Simulation summary

cubic NaCl (100)/cubic SrTiO3 (100) | r2SCAN+rVV10 | work of separation: 1.10 J/m² | shortest distance across: 2.53 Å | interface dipole: 0.293 eV
WSSe/WSeTe van der Waals heterostructure | r2SCAN+rVV10 with HSE06 band edges | electron barrier from the lower sheet into the upper: -0.149 eV
YF3 (111)/Bi (0001) interface | r2SCAN+rVV10 (remark: this method failed a lab check: a work of adhesion's change between two substrates) | work of separation: 0.280 J/m² | work of adhesion (at most twice the metal's surface energy): 0.282 J/m² | contact angle: 95.4 degrees
R-3m RbSmO2(10-14) on F-43m GaAs(111)B | r2SCAN+rVV10 with HSE06 band edges (remark: 4f levels left out) | valence offset (film less substrate): -2.19 eV | conduction offset (film less substrate): 1.39 eV